## F6K3La in #206
r2SCAN+rVV10 results
theoretical density: 2.94 g/cm^3
energy relative to competing phases: 88 meV/atom
atomisation energy per atom: 4.77 eV atom⁻¹

## Al14As3P11 in #143
r2SCAN+rVV10 results
theoretical density: 2.67 g/cm^3
energy relative to competing phases: 8 meV/atom
atomisation energy per atom: 4.29 eV atom⁻¹

## Co3Ni2Pt in #12
r2SCAN results
theoretical density: 11.72 g/cm^3
Fermi-level density of states: 0.643 per eV per atom

## KO12P3Th2 in #15
r2SCAN results
theoretical density: 5.40 g/cm^3
energy relative to competing phases: -47 meV/atom
atomisation energy per atom: 6.31 eV atom⁻¹
experimental value: KO12P3Th2 (monoclinic, Cc): density = 5.451 g/cm³ (X-ray diffraction)